Computed values

A neutral native Sc interstitial (Sc_{i}) in ScInO3 (space group R32, rhombohedral) (pure-element reservoirs, 40-atom supercell) was studied in LDA (remark: doubtful: it includes the strain energy of another functional's geometry), where its formation energy equals 0.06 eV.

Within PET-OMat-S (machine-learned potential), a neutral In-on-P antisite (site 6 of 8) in In3Al5P8 (space group Cm) (32-atom cell, from the pure elements) is found to have a formation energy of 3.41 eV.

Within PBEsol, a neutral Si-on-Ge antisite (site 1 of 2) in Si2CGe (space group R3m) (32-atom cell, from the pure elements) is found to have a formation energy of -0.25 eV.

Within PBE, a neutral Sn vacancy (VSn) (site 1 of 2) in ordered Sn0.2Si0.8 (space group Cm, monoclinic) (Si-rich environment, 30 atoms per supercell) (remark: doubtful: it includes the strain energy of another functional's geometry) is found to have a formation energy of 2.32 eV.

Within PBEsol, a neutral Sn vacancy (VSn) in TiSnS3Se (space group Ima2, orthorhombic) (pure-element reservoirs, 24-atom supercell) (remark: doubtful: it includes the strain energy of another functional's geometry) is found to have a formation energy of 2.59 eV.

Within PBE, a neutral Ge vacancy (VGe) (9-fold site) in SrSc2HfGe2 (space group I4mm, tetragonal) (pure-element reservoirs, 30-atom supercell) is found to have a formation energy of 2.48 eV.

A neutral Ta vacancy in TiSiTaC3 (space group Imm2) (30-atom cell, from the pure elements) was studied in PET-OMAD-S (machine-learned potential), where its formation energy equals 5.12 eV.

Within PET-OMat-S (machine-learned potential), a neutral Al vacancy (VAl) (site 1 of 2) in ordered Ga0.5Al0.5As (space group P3m1, trigonal) (referenced to the elemental phases, 32 atoms per supercell, biaxial ε∥ = +2.4% in (0001)) is found to have a formation energy of 3.61 eV.